crystal  space group  case  theory  remark  result
monoclinic ordered Mg₀.₂₅Cd₀.₅Zn₀.₂₅Te₀.₇₅S₀.₂₅  Cm  -  DFT-PBEsol  -  conduction-band effective mass 0.10 m_0
tetragonal CaSnS₂  P4/mmm  -  DFT-PBEsol  -  mean atomic volume 23.2 Å^3/atom
orthorhombic Al₂MnWO₈  Cmmm  -  AM05  doubtful: the gap is so narrow that the bands may be inverted  conduction-band effective mass 0.98 m_0
MoRhPt  I4mm  (110) surface, 5.8 Å film  DFT (r2SCAN)  -  average nearest-neighbor distance ⟨d_NN⟩ 2.623 Å; film thickness t from the outermost nuclear positions 3.837 Å; shortest nearest-neighbor distance 2.555 Å